According to AMSET without the carriers' screening of phonons (r2SCAN's bands fitted to HSE06's, with spin-orbit coupling), PdS2 [P2_1/c, #14] (temperature: 600, bands: hse06, carriers: electrons, doping: 19) has a Seebeck coefficient calculated with AMSET at 600 K and an electron concentration of 10¹⁹ cm⁻³ of -453 uV/K.
At the AMSET without the carriers' screening of phonons (r2SCAN's bands fitted to HSE06's, with spin-orbit coupling) level, AlHg2CuTe4 [I-42m, #121] (temperature: 600, bands: hse06, carriers: electrons, doping: 19) shows a Seebeck coefficient calculated with AMSET at 600 K and an electron concentration of 10¹⁹ cm⁻³ of -112 uV/K, a peak n-type thermoelectric power factor S²σ at 600 K from AMSET of 4.6 μW/(cm K²), an n-type PF_max at 600 K (AMSET, best axis) of 5.0 μW/(cm K²), a best-to-worst-axis S²σ ratio at 600 K from AMSET, at the electron concentration that maximizes the best-axis S²σ of 1.3 and a peak dimensionless figure of merit for electron carriers at 600 K with an assumed phonon thermal conductivity κ_ph of 0.23.
At the AMSET without the carriers' screening of phonons (r2SCAN's bands fitted to HSE06's, with spin-orbit coupling) level, Hg2GeTe4 [I-4, #82] (temperature: 600, bands: hse06, carriers: electrons, doping: 19) shows a Seebeck coefficient calculated with AMSET at 600 K and an electron concentration of 10¹⁹ cm⁻³ of -176 uV/K, a peak n-type thermoelectric power factor S²σ at 600 K from AMSET of 13.7 μW/(cm K²), an n-type PF_max at 600 K (AMSET, best axis) of 14.3 μW/(cm K²), a best-to-worst-axis S²σ ratio at 600 K from AMSET, at the electron concentration that maximizes the best-axis S²σ of 1.1 and a peak dimensionless figure of merit for electron carriers at 600 K with an assumed phonon thermal conductivity κ_ph of 0.38.
According to AMSET without the carriers' screening of phonons (r2SCAN's bands fitted to HSE06's, with spin-orbit coupling), InSbSe [Pm, #6] has a Seebeck coefficient calculated with AMSET at 600 K and an electron concentration of 10¹⁹ cm⁻³ of -278 uV/K, a Fröhlich scattering rate for electrons in the pristine material at 600 K of 71.1 per ps, a relative contribution of polar optical phonons to electron scattering in the pure crystal at 600 K of 90 % and an n-type electrical conductivity from AMSET at a carrier density of 10¹⁹ cm⁻³ and T = 600 K of 77 S/cm.
At the AMSET without the carriers' screening of phonons (r2SCAN's bands fitted to HSE06's, with spin-orbit coupling) level, MgZn2As2 [P-3m1] (temperature: 600, bands: hse06, carriers: electrons, doping: 19) shows a Seebeck coefficient calculated with AMSET at 600 K and an electron concentration of 10¹⁹ cm⁻³ of -318 uV/K, a peak n-type thermoelectric power factor S²σ at 600 K from AMSET of 30.8 μW/(cm K²), an n-type PF_max at 600 K (AMSET, best axis) of 31.6 μW/(cm K²), a best-to-worst-axis S²σ ratio at 600 K from AMSET, at the electron concentration that maximizes the best-axis S²σ of 1.1 and a peak dimensionless figure of merit for electron carriers at 600 K with an assumed phonon thermal conductivity κ_ph of 1.01.
At the AMSET without the carriers' screening of phonons (r2SCAN's bands fitted to HSE06's, with spin-orbit coupling) level, HgS [Pnma] (temperature: 600, bands: hse06, carriers: electrons, doping: 19) shows a Seebeck coefficient calculated with AMSET at 600 K and an electron concentration of 10¹⁹ cm⁻³ of -442 uV/K, a peak n-type thermoelectric power factor S²σ at 600 K from AMSET of 13.3 μW/(cm K²), an n-type PF_max at 600 K (AMSET, best axis) of 22.1 μW/(cm K²), a best-to-worst-axis S²σ ratio at 600 K from AMSET, at the electron concentration that maximizes the best-axis S²σ of 8.6 and a peak dimensionless figure of merit for electron carriers at 600 K with an assumed phonon thermal conductivity κ_ph of 0.55.
According to AMSET without the carriers' screening of phonons (r2SCAN's bands fitted to HSE06's, with spin-orbit coupling), NaAlSb4 [Pnma] (temperature: 600, bands: hse06, carriers: electrons, doping: 19) has a Seebeck coefficient calculated with AMSET at 600 K and an electron concentration of 10¹⁹ cm⁻³ of -352 uV/K, a peak n-type thermoelectric power factor S²σ at 600 K from AMSET of 26.2 μW/(cm K²), an n-type PF_max at 600 K (AMSET, best axis) of 41.7 μW/(cm K²), a best-to-worst-axis S²σ ratio at 600 K from AMSET, at the electron concentration that maximizes the best-axis S²σ of 4.6 and a peak dimensionless figure of merit for electron carriers at 600 K with an assumed phonon thermal conductivity κ_ph of 0.74.
According to AMSET without the carriers' screening of phonons (r2SCAN's bands fitted to HSE06's, with spin-orbit coupling), PtPbSe3 [Pnma, #62] (temperature: 600, bands: hse06, carriers: electrons, doping: 19) has a Seebeck coefficient calculated with AMSET at 600 K and an electron concentration of 10¹⁹ cm⁻³ of -404 uV/K, a peak n-type thermoelectric power factor S²σ at 600 K from AMSET of 30.8 μW/(cm K²), an n-type PF_max at 600 K (AMSET, best axis) of 44.5 μW/(cm K²), a best-to-worst-axis S²σ ratio at 600 K from AMSET, at the electron concentration that maximizes the best-axis S²σ of 2.1 and a peak dimensionless figure of merit for electron carriers at 600 K with an assumed phonon thermal conductivity κ_ph of 1.10.